* Ac4SeS3Br4 [I-42m, tetragonal]: PET-OMat-S (machine-learned potential) B0 44 GPa
* BiSb3S4Br4 [P1, triclinic]: HSE06+D3(BJ) B0 26 GPa
* ordered GaP0.6As0.4 [Imm2, orthorhombic]: GFN1-xTB (tight binding) B0 64 GPa
* SrPtZn [P-6m2, hexagonal]: PET-OMAD-S (machine-learned potential) B0 65 GPa
* MgLaZn2In [I-4m2, tetragonal]: PET-OMat-S (machine-learned potential) B0 54 GPa
* AsSeF [P21/m, monoclinic]: rVV10 B0 22 GPa
* HfWTi2C4 [R3m]: PET-OMAD-S (machine-learned potential) B0 264 GPa
* ScGaAl [Pmma, orthorhombic]: DFT-PBEsol B0 90 GPa
* SrMgGaAl2 [Imm2, orthorhombic]: DFT-PBEsol B0 52 GPa
* SrTaPt [P4/nmm]: DFT-PBEsol B0 76 GPa
* NaAcPb2S4 [I4/mmm, tetragonal]: MACE-MPA-0 (machine-learned potential) B0 49 GPa
* CsSeO4 [P-1, triclinic]: HISS B0 11 GPa
* BaAg2SnTe4 [I222, orthorhombic]: SevenNet-0 (machine-learned potential) B0 24 GPa
* Ca2Pd3Cu [R-3m]: DFT-PBEsol B0 102 GPa
* PdCu6Zn [P4/mmm, tetragonal]: MACE-MPA-0 (machine-learned potential) B0 132 GPa
* Na3TeO4Cl [P-43m, cubic]: DFT-PBEsol B0 34 GPa
* LiFeCl4 [I-4, tetragonal]: PET-OMat-S (machine-learned potential) (remark: doubtful: it relaxed to a cell whose proportions differ from the given one's by over 8%) B0 4 GPa
* NaPtPS4 [I4/mcm, tetragonal]: DFT-HSE06 B0 22 GPa
* HfCuAg [I4mm, tetragonal]: PET-OMat-S (machine-learned potential) B0 126 GPa
* PbCdSn2Se4 [C2/m, monoclinic]: DFT-PBEsol B0 56 GPa
* Rb2KInI2Br2 [P2/m, monoclinic]: PET-OMat-S (machine-learned potential) B0 11 GPa
* Zr3CoNi2Al3 [P-62m, hexagonal]: DFT-PBEsol B0 150 GPa
* TiRhPtAl [I-4m2, tetragonal]: DFT-PBEsol B0 216 GPa
* ordered K0.5Li0.5BeP [P-3m1, trigonal]: PET-MAD-S 1.6 (machine-learned potential) B0 57 GPa